First-principles data

amorphous HfO2 (6.7 OH per nm²) after substitution of Cl for OH at 3.3 per nm², recoil ejection of Hf from the surface, kick along the outward normal to the Hf atom, which has 5 Hf-O and 2 Hf-Cl bonds to the surface and lies 3.39 Å below the highest atom, 1.19 nm² cell at 0 K, one trajectory after a recoil of 15.57 eV, the departing fragment being the kicked atoms with any ligands that hung on them, less any that have broken away; r2SCAN molecular dynamics (remark: may be off, as the trajectory didn't conserve energy well; a learned potential made the glass); maximum restoring force on the departing fragment 8.42 eV/Å; Δz of the departing fragment at the maximum restoring force 0.80 Å